Simulation summary

Compound  Space group  Case  Method  Remark  Result
pyridine adsorbed on fluorinated bixbyite In2O3(111), with 10.1 F per nm²  -  not dissociated, surface concentration 0.56E14 cm-2  RPBE-D3//r2SCAN+rVV10  not checked against measurements; one of several forms of this termination  adsorption energy (negative if bound) -1.37 eV
MgZnSe2  P-4m2  interstitial Cr, an ordered alloy  r2SCAN+rVV10  a lower state may be missing  local moment on the Cr atom (charge +1, in its PAW sphere) 3.69 μB; local moment on the Cr atom (charge 0, in its PAW sphere) 3.45 μB